DFT results

We ran HSE on P substituting for Se in a sheet of HfSe2 (under -0.8% of biaxial strain in its plane, 7.14% P) (remark: doubtful: the cells may be in different spin or electronic states, so their differences needn't come from the stated change) and found that its calculated widest gap near the Fermi level is 0.933 eV. We ran PBE+D3(BJ) on a 2D sheet of 2H-lanthanum dibromide (2 layers) and found that its mean distance to the nearest neighbour is 3.037 Å, its height between the outermost atoms is 10.73 Å and its mean spacing of the layers is 6.881 Å. When a neutral vacant aluminum site in fluorite-type CuAl₂ (24-atom cell, Al-rich) is calculated with GGA-PBEsol, the formation energy is 2.2 eV. When Ni₂Fe₅(100) surface in C2/m, no. 12 (8.2 Å film) is calculated with GGA-PBE, the work function is 4.3 eV. When a neutral cadmium-on-silver antisite defect in beta′-CdAg (32-atom cell) is calculated with GGA-PBEsol, the mean outward shift of the defect site's first shell of neighbours is 0.046 Å and the largest shift of a host atom is 0.046 Å. We ran GGA-PBE on zinc at the aluminum position in AlBN₂ in P-4m2, no. 115 (1 in 8) (remark: doubtful: the moment doesn't fit the electron count, so bands are partly filled on this k-mesh) and found that its calculated widest gap near the Fermi level is 3.032 eV and its calculated gap between filled and empty levels is 0.000 eV. When CoNiIn2 in P4/mmm is calculated with PET-OMat-S (machine-learned potential), the elastic constant C44 is 63.06 GPa and the Poisson's ratio (Hill average) is 0.350. We ran GGA-PBE on 3C-aluminum nitride(110) surface (9.3 Å film) and found that its surface energy is 2.2 J/m². When the (010) surface of Hf2TiCN2 in Imm2 (4.5 Å film) is calculated with r²SCAN, the density of states within about 0.2 eV of the Fermi level is 0.449 states/eV per atom. We ran GGA-PBE on Al substituting for Sn in Mg2SnSiN4 in I-4 (1 in 4) and found that its lattice constant a is 4.721 Å, its lattice constant c is 8.771 Å, its mean distance from the doped site to its 4 nearest neighbours is 1.918 Å and its change in volume per atom is -2.066 %. We ran PET-OMat-S (machine-learned potential) on Al6As2PSb3 in Cm and found that its shear modulus (Hill average) is 32.31 GPa, its Young's modulus (Hill average) is 81.58 GPa, its highest zone-centre vibration of the computed cell is 387.5 cm⁻¹ and its energy of mixing from Al2AsSb and Al2PSb in the R3m structure is -0.860 meV/atom. We ran r²SCAN+rVV10 on bromine at the sulfur position (site 2 of 4) in ordered W₀.₇₅Mo₀.₂₅S₂ in Pmm2, no. 25 (1 in 16) (remark: doubtful: it includes the strain energy of another functional's geometry) and found that its substitution energy is 2.0 eV. We ran GGA-PBE on ordered ZnTe₀.₇₅S₀.₂₅ in P-43m, no. 215 and found that its lattice constant a is 6.002 Å. We ran GGA-PBE on AlCuAg(11-20) surface in R3m, no. 160 (7.2 Å film) and found that its mean distance to the nearest neighbour is 2.553 Å, its distance between the film's outermost nuclei is 5.835 Å and its shortest distance between two atoms is 2.426 Å. When a (100) film of CoP (about 8 Å thick, with B for the outermost P) is calculated with GGA-PBEsol, the mean distance to the nearest neighbour is 2.105 Å, the height between the outermost atoms is 5.545 Å and the distance from a replaced site to the nearest atom of the rest of the film is 2.023 Å. We ran PBE+D3(BJ) on magnesium germanium nitride(11-20) surface in P3m1, no. 156 (9.7 Å film) and found that its ionization energy is 4.6 eV. We ran GGA-PBEsol on a neutral In vacancy (site 1 of 3) in In3GaAl2P6 in P3m1 (36-atom cell) (remark: doubtful) and found that its net spin moment of the cell is 0.178 μB and its largest spin moment on one atom is 0.015 μB. In the lab, GaSe (phase not stated) shows an ionisation energy of 5.4 eV. We ran optB86b-vdW on a 2D sheet of 2H β-gallium(II) selenide (4 layers) and found that its ionization energy is 5.4 eV. When the (110) surface of Co2GaAl in P4/mmm (4.0 Å film) is calculated with DFT-LDA, the density of states within about 0.2 eV of the Fermi level is 1.477 states/eV per atom. We ran MS2 on ordered In₀.₄Al₀.₆As(100) surface in Imm2, no. 44 (8.3 Å film) and found that its calculated smallest direct gap is 1.367 eV. We ran GGA-PBE on the (110) surface of HfPtSi in F-43m (6.5 Å film) and found that its work function is 4.1 eV. When the (010) surface of monoclinic NaOH in P21/m (6.7 Å film) is calculated with r²SCAN, the ionization energy is 4.3 eV. When a neutral vacant zinc site in ordered Mg₀.₇₅Zn₀.₂₅O in Cmmm, no. 65 (32-atom cell, from the pure elements) is calculated with GGA-PBEsol, the formation energy is 5.3 eV. When B substituting for C in Si2CGe in R3m (1 in 7) is calculated with GGA-PBEsol, the density of states within about 0.4 eV of the Fermi level is 0.181 states/eV per atom. When the (010) surface of Cs2KRbS6 in Cm (15.3 Å film) is calculated with DFT-LDA, the electron affinity is 3.4 eV. We ran revPBE+D3(BJ) on neutral hydrogen at an interstitial site in ordered Ga₀.₂₅Al₀.₇₅N in P-43m, no. 215 (32-atom cell) (remark: doubtful) and found that its net spin moment of the cell is 0.185 μB and its largest spin moment on one atom is 0.005 μB. When gold on a lattice site in tantalum metal in Im-3m, no. 229 (1 in 32) is calculated with GGA-PBEsol, the substitution energy is -0.4 eV. When the (010) surface of Ta2O5 in Pmmn (13.1 Å film) is calculated with GGA-PBE, the ionization energy is 5.6 eV. We ran PBE+U on VTiO₄(100) surface in Pmn2₁, no. 31 (7.4 Å film) (remark: doubtful: it includes the strain energy of another functional's geometry) and found that its surface energy is 0.5 J/m². We ran GGA-PBEsol on NiPtGe₂(010) surface in Pmc2₁, no. 26 (6.1 Å film) and found that its density of states within about 0.2 eV of the Fermi level is 0.626 states/eV per atom. When ZrHf2TiO8 in P-1 is calculated with optB88-vdW, the volume is 12 Å³ per atom. When the (010) surface of Ba2InBi in Amm2 (10.6 Å film) is calculated with GGA-PBE, the calculated band gap is 0.0 eV.